CuAu-I ordered In0.5Ga0.5As [P-4m2], Si substitutional on Ga, 1 out of 8
functional: vdW-DF
remark: doubtful: it includes the strain energy of another functional's geometry
substitution energy E_sub: 1.29 eV

CNb2P MAX phase(11-20) slab, 6.5 Å slab
functional: r²SCAN
E_surf: 2.54 J/m²

ordered SnZr0.5Ti0.5O3 [R3m]
functional: revPBE+U
electron effective mass: 1.67 m_0

orthorhombic NiGe [Pnma], (100) surface, 8.1 Å film
functional: GGA-PBEsol
electronic density of states near the Fermi level (within about 0.2 eV): 0.572 states/eV per atom

beta-lead monoxide [Pbcm], nanosheet, 1-layer slab
functional: r²SCAN
hole conductivity effective mass (directional harmonic mean): 1.468 m_0

FeMnSb [P-62m]
functional: LDA
remark: doubtful: it includes the strain energy of another functional's geometry
formation energy from the elements: 0.40 eV per atom

marcasite iron ditelluride, Co substitutional on Fe, 25% Co substitution
functional: r²SCAN
lattice parameter a: 5.273 Å
lattice parameter b: 6.243 Å
lattice constant c: 3.883 Å
average nearest-neighbor distance at the 6-coordinate dopant site: 2.577 Å
volumetric strain based on volume per atom: 0.772 %

α-silicon nitride, neutral N self-interstitial, supercell size: 28 atoms, chemical potential limit: Si-rich
functional: GGA-PBE
defect formation enthalpy ΔHf: 6.99 eV